compound & symmetry & case & theory & remark & result \\
\hline
ScInTe3 & Cmc21 & - & rVV10 & without LO-TO splitting & ω$_{max}$(Γ) 217 1/cm \\
Y5PtSe4 & Fmmm & P substituting for Se (site 1 of 2), 1 in 12 & PET-OMAD-S (machine-learned potential) & - & energy of substitution 0.33 eV \\
cubic Cu$_{2}$P & Fm-3m, cubic & - & MACE-MPA-0 (machine-learned potential) & - & longitudinal wave velocity of the polycrystalline aggregate 5.234 km/s; speed of sound (shear waves, polycrystal) 2.687 km/s; Debye temperature (elastic) 371.9 K \\
rhombohedral BeCd$_{4}$SSe$_{4}$(11-20) surface & R3m, rhombohedral & film thickness 4.1 Å & DFT-HSE06 & - & computed direct band gap 3.080 eV \\
monoclinic Ag$_{5}$BiTe$_{6}$ & C2/m, monoclinic & $\mathrm{Bi_{Te}}^{0}$ defect (site 2 of 2), 36-atom host supercell, chemical potentials taken from the elemental phases & r²SCAN+SOC & doubtful: it includes the strain energy of another functional's geometry & energy of formation 0.31 eV \\
rhombohedral Cu$_{3}$P$_{2}$O$_{8}$ & R3, rhombohedral & $\mathrm{H_{i}}^{0}$ defect, supercell size: 26 atoms & DFT-r2SCAN & not the ground state & largest displacement of a host atom 0.259 angstrom \\
trigonal MgPb$_{2}$S$_{3}$(11-20) surface & P-3m1, trigonal & film thickness 12.0 Å & DFT-r2SCAN & doubtful: the cells may differ in a second way, such as a distortion that only some of them made, so their differences needn't come from the stated change & IP 5.16 eV \\
triclinic CsSnS$_{3}$(110) surface & P-1, triclinic & film thickness 10.8 Å & DFT-PBEsol & - & IP 5.29 eV \\